When zinc substituting for copper (Zn_{Cu}) in CsK4CuO2Se in P4/mmm (1 in 4) is calculated with optPBE-vdW (remark: doubtful: the moment doesn't fit the electron count, so bands are partly filled on this k-mesh), the total magnetization of the cell is 0.750 Bohr magnetons and the maximum local spin moment is 0.032 Bohr magnetons.
When W substituting for Fe (site 4 of 5) in Fe7Pt3Ni2 in P2/m (1 in 14) is calculated with HSE06 hybrid DFT (remark: doubtful: the cells may be in different spin or electronic states, so their differences needn't come from the stated change), the total magnetization of the cell is 44.42 Bohr magnetons.
We ran r2SCAN+rVV10 on a neutral La vacancy in NaLa2FeO6 in R-3 (30-atom cell) and found that its total magnetization of the cell is 12 Bohr magnetons and its maximum local spin moment is 2.461 Bohr magnetons.
When a neutral vacant phosphorus site (Va_{P}) in KBPO4F in Cc (48-atom cell) is calculated with r2SCAN meta-GGA, the total magnetization of the cell is 1 Bohr magnetons and the maximum local spin moment is 0.551 Bohr magnetons.
We ran DFT (PBEsol) on cadmium substituting for indium (Cd_{In}) (next to 1 P and 3 Sb) in In2Al3P3Sb2 in R3m (1 in 8) (remark: doubtful: the moment doesn't fit the electron count, so bands are partly filled on this k-mesh) and found that its total magnetization of the cell is 0.609 Bohr magnetons and its maximum local spin moment is 0.074 Bohr magnetons.
We ran r2SCAN meta-GGA on fluorine substituting for oxygen (F_{O}) (next to 2 Al and 1 Ti) in Al4TiGeO10 in Amm2 (1 in 30) and found that its total magnetization of the cell is 1 Bohr magnetons and its maximum local spin moment is 0.617 Bohr magnetons.
When a neutral vacant indium site (Va_{In}) (site 5 of 7) in In7GaP7As in Pm (32-atom cell) is calculated with MS-PBEl (remark: doubtful: the moment doesn't fit the electron count, so bands are partly filled on this k-mesh), the total magnetization of the cell is 1.399 Bohr magnetons and the maximum local spin moment is 0.224 Bohr magnetons.
When Zn substituting for Si (site 1 of 2) in keatite (SiO2) in P43212 (1 in 12) is calculated with DFT (PBEsol), the total magnetization of the cell is 2 Bohr magnetons and the maximum local spin moment is 0.319 Bohr magnetons.